At the r2SCAN+rVV10 level, Mn₂TeS₆ (C2/m) shows an abs(m_spin) on Mn (SOC) of 2.94 Bohr magnetons.